DFT results

At the r2SCAN meta-GGA level, AgIn3Ga (Cmce) shows an average Ag Bader charge of -0.39 e, an average In Bader charge of 0.19 e and an average Ga Bader charge of -0.17 e.
At the r2SCAN meta-GGA level, intermetallic MgAu₄Al₂ (P6₃/mmc, No. 194) shows an Au 5d orbital occupancy per atom of 9.7, a centroid of the occupied Au 5d PDOS (E_F = 0) of -5.51 eV, an Al 3p orbital occupancy per atom of 2.6 and a centroid of the occupied Al 3p PDOS (E_F = 0) of -4.57 eV.
According to r2SCAN meta-GGA, TiTa3 (P4/mmm) has a reflectance at 450 nm of 41 %, a reflectance at 550 nm of 35 %, a reflectance at 633 nm of 58 % and a reflectance at 650 nm of 63 %.
According to r²SCAN+rVV10, KPbAs (P63mc) has a Pugh's ductility index (B/G) of 1.69, a longitudinal wave velocity of 2.92 km/s, a sound velocity v_T (shear mode) of 1.68 km/s, a Debye velocity of 1.86 km/s, a Debye temperature of 174 K and a minimal lattice thermal conductivity (k_min) of 0.34 W/m·K.
At the r2SCAN meta-GGA level, Tb2ZrS5 (Pnma) shows a mean Bader atomic volume of terbium of 15.7 Å³, a mean Bader atomic volume of zirconium of 12.3 Å³ and a mean Bader atomic volume of sulfur of 24.0 Å³.
At the r2SCAN meta-GGA level, intermetallic LaCoIrSn₂ (P4/nmm, No. 129) shows a mean Bader atomic volume of lanthanum of 22.1 Å³, a mean Bader atomic volume of cobalt of 17.1 Å³, a mean Bader atomic volume of iridium of 23.2 Å³ and a mean Bader atomic volume of tin of 21.4 Å³.
According to HSE06 hybrid DFT, AgSbF₇ (Pnma, No. 62) has a calculated bandgap of 2.91 eV.
According to r²SCAN+rVV10, Sn4SbP2 (R-3m) has an interband contribution to ε_2 at 0.5 eV of 55, an interband contribution to ε_2 at 0.75 eV of 39, an interband contribution to ε_2 at 1 eV of 66, an interband contribution to ε_2 at 1.25 eV of 85, an interband contribution to ε_2 at 1.5 eV of 88 and an interband contribution to ε_2 at 2 eV of 38.
According to r2SCAN meta-GGA, intermetallic Mo₃Mn₈Ir (P3m1, No. 156) has a Mn–Mn nearest-neighbor distance of 2.32 Å, a Mo–Mo nearest-neighbor distance of 2.75 Å, a distance between the nearest molybdenum and manganese atoms of 2.78 Å and a distance between the nearest manganese and iridium atoms of 2.80 Å.
At the r2SCAN meta-GGA level, manganese boride (MnB₂) (Immm, No. 71) shows a mean Bader atomic volume of manganese of 8.2 Å³ and a mean Bader atomic volume of boron of 6.9 Å³.
According to r2SCAN meta-GGA, strontium rhodium arsenide (SrRh₂As₂) (P2₁/c, No. 14) has a Drude plasma energy ħΩ_p of 2.46 eV, an rms electron group velocity at E_F of 3.81 ×10⁵ m/s, a ρ_0λ product of 33.3 ×10⁻¹⁶ Ω m², an ω_p,min of 1.71 eV, a maximum Drude plasma frequency of 3.50 eV and a ρλ along the most favorable axis of 17.3 ×10⁻¹⁶ Ω m².
According to r2SCAN meta-GGA, Ag2Hg2Te3O12 (P21/c) has a conduction-band effective mass of 0.37 m₀.
According to r²SCAN+rVV10, Y₂Sb₂O (C2/m, No. 12) has a distance between the nearest yttrium and oxygen atoms of 2.19 Å and a Sb–Sb nearest-neighbor distance of 2.90 Å.
At the r2SCAN meta-GGA level, Zn₃(HPO₄)(SeO₃)₂·H₂O (P1̄, No. 2) shows a r2SCAN gap without SOC of 4.81 eV.
At the r2SCAN meta-GGA level, intermetallic Sr₂Ag₃Ga (Fmmm, No. 69) shows a reflectance at 450 nm of 68 %, a reflectance at 550 nm of 66 %, a reflectance at 633 nm of 66 % and a reflectance at 650 nm of 67 %.
According to r²SCAN+U, Na₂Co(PO₄)F (P6₃/m, No. 176) has an electron DOS effective mass of 45 m₀, a CB effective density of states at room temperature of 7.7e+21 per cm³, an energy separation to the next conduction band of the same spin of 0.00 eV, a hole effective mass of 8.6 m₀, a hole DOS mass m_dh of 9.7 m₀ and a N_V (300 K) of 7.5e+20 per cm³.